Calculated properties

Calculations on Pd3C in R-3c with r2SCAN yield a volume of 13.2 Å3/atom. Calculations on Mg3Nb2O8 in Cmce with r2SCAN yield a ΔHf of -2.95 eV per atom. With r2SCAN, we obtain for chrysoberyl (BeAl2O4) an electronic part of the relative permittivity at the r²SCAN level of 2.99. Calculations on Zr3TiSn4O12 in Pm with r²SCANh yield a total magnetic moment per atom of 0.00 μ_B/atom.